First-principles data

Task: estimate the r2SCAN+D4 result for As$_2$TeSe$_2$ (No. 5).
Answer: theoretical E$_g$ 0.46 eV
Measurements on As2TeSe2 (amorphous) find an optical gap of 1.0 eV (298 K, photon energy where absorption coefficient is about 8 cm-1, optical transmission).

Q: What does r2SCAN give for NaCu3O4 (Pm-3n)?
A: The theoretical E$_g$ is 0.00 eV.

Task: estimate the HSE06 result for AsSeI (P3m1).
Answer: theoretical E$_g$ 1.72 eV

Task: estimate the r2SCAN result for Y$_4$Sn$_3$ intermetallic (No. 220).
Answer: theoretical E$_g$ 0.00 eV